According to r²SCAN, BaMg2NiGa (space group P4/mmm, tetragonal) has a mean interband ε2 from 800 to 2500 nm of 16. According to r²SCAN+U, BaCr(PO4)2 (space group C2/m) has a mean Bader charge (Ba) of 1.72 e, a mean Bader charge (Cr) of 2.19 e, a mean Bader charge (P) of 3.88 e and a mean Bader charge (O) of -1.46 e. At the r²SCAN+U level, MnO(SO4) (space group Pnma) shows a net magnetic moment of 0.00 μB per atom. According to r²SCAN+rVV10 shifted to the HSE06 gap, AgPbBiCl6 (space group P-31c, trigonal) has a refractive index at 589 nm (across c) of 2.17 and a refractive index at 589 nm (along c) of 2.15. According to r²SCAN, Ra2PuN3 (space group Cmcm, orthorhombic) has an electron mass (along b) of 0.43 m_e, an electron mass (along c) of 0.85 m_e and an electron mass (along a) of 2.5 m_e. According to r²SCAN, LiBi2RuO6 (space group P2_1/c, monoclinic) has a nearest neighbours (Ru–O) of 1.95 Å, a nearest neighbours (Li–O) of 2.09 Å and a nearest neighbours (Bi–O) of 2.25 Å. At the r²SCAN level, LaNi4Sb2 (space group P4_2/mnm, tetragonal) shows a states at the Fermi level of 0.80 per eV per atom. At the r²SCAN+rVV10 shifted to the HSE06 gap level, ordered K1.5Li0.5Se (space group Ibam, orthorhombic) shows a refractive index at long wavelengths of 1.91, an electronic permittivity of 3.65, a refractive index at 589 nm of 2.01, a birefringence at long wavelengths of 0.035, a birefringence at 589 nm of 0.050 and a Abbe number of 11. According to r²SCAN, Fe3SnGe2 (space group P6/mmm) has a quadrupole coupling size (Ge) of 71.9 MHz and a highest NQR line (Ge) of 12.0 MHz. At the r²SCAN+rVV10 level, C14H8AuFeN7 (space group C2/m, monoclinic) shows an electrons per atom (filled shells, Fe 3d) of 6.6, a band centre from the valence band top (filled shells, Fe 3d) of -1.14 eV, an electrons per atom (filled shells, Au 5d) of 9.5, a band centre from the valence band top (filled shells, Au 5d) of -4.00 eV, an electrons per atom (filled shells, C 2p) of 2.5 and a band centre from the valence band top (filled shells, C 2p) of -5.79 eV. At the HSE level, Cs3Mg2CdF9 (space group P-3m1, trigonal) shows a calculated least direct gap of 7.46 eV and a calculated band gap with spin-orbit coupling of 7.32 eV. At the r²SCAN+rVV10 level, the 119Sn Mössbauer parameters of ordered Sn3AsTe0.5S1.5 (space group C2/m, monoclinic) shows a mean isomer shift against CaSnO3 or SnO2 of 3.06 mm/s. At the r²SCAN level, Lu2S3 (space group Pnma) shows a hole mass (along c) of 0.45 m_e, a hole mass (along a) of 0.89 m_e and a hole mass (along b) of 1.7 m_e. According to r²SCAN+rVV10, C13H17ClN2O (space group P-1, triclinic) has a bulk over shear modulus of 1.98, a longitudinal sound speed of 4.02 km/s, a transverse sound speed of 2.21 km/s, a mean sound speed of 2.46 km/s, a Debye temperature of 354 K and a minimum lattice thermal conductivity of 1.1 W/(m K). At the r²SCAN+rVV10 level, Sr2NpSe4 (space group Pbam, orthorhombic) shows a net magnetic moment of 0.00 μB per atom. According to r²SCAN, Mg2Si5N8 (space group Cc, monoclinic) has a bulk over shear modulus of 1.48, a longitudinal sound speed of 10.3 km/s, a transverse sound speed of 6.14 km/s, a mean sound speed of 6.79 km/s, a Debye temperature of 904 K and a minimum lattice thermal conductivity of 2.5 W/(m K). At the r²SCAN level, Mg5Au6Zn (space group Immm, orthorhombic) shows a permittivity at 633 nm (ε1) of -32 and a permittivity at 633 nm (ε2) of 17. At the r²SCAN level, Pt8Cu2Sn (space group C2/m) shows a volume of 15.1 Å³ per atom. At the r²SCAN+rVV10 level, ordered K0.25Na0.75Cl (space group Cmmm, orthorhombic) shows a hole mass (along a) of 3.1 m_e, a hole mass (along c) of 3.9 m_e and a hole mass (along b) of 4.0 m_e. At the r²SCAN+rVV10 level, Rb2KMg2Cl7 (space group I4/mmm, tetragonal) shows a mean Bader basin volume (Rb) of 27.8 Å³, a mean Bader basin volume (K) of 21.7 Å³, a mean Bader basin volume (Mg) of 5.4 Å³ and a mean Bader basin volume (Cl) of 32.0 Å³. At the r²SCAN level, Sr3AlSn3 (space group C2/m, monoclinic) shows a nearest neighbours (Al–Sn) of 2.79 Å, a nearest neighbours (Sn–Sn) of 2.96 Å and a nearest neighbours (Sr–Sn) of 3.25 Å. At the r²SCAN level, Sr2Pd12Ga7 (space group P-6, hexagonal) shows a states at the Fermi level of 0.33 per eV per atom. At the r²SCAN+rVV10 level, digallium pentatelluride (space group C2/m, monoclinic) shows an elastic constant (C11) of 26.5 GPa, an elastic constant (C12) of 10.5 GPa, an elastic constant (C13) of 11.3 GPa, an elastic constant (C22) of 72.6 GPa, an elastic constant (C23) of 17.8 GPa and an elastic constant (C33) of 33.3 GPa. At the r²SCAN level, Mg3Ni2RhIn3 (space group P-62m) shows an electrons per atom (filled shells, In 5p) of 2.7 and a band centre from the Fermi level (filled shells, In 5p) of -3.22 eV.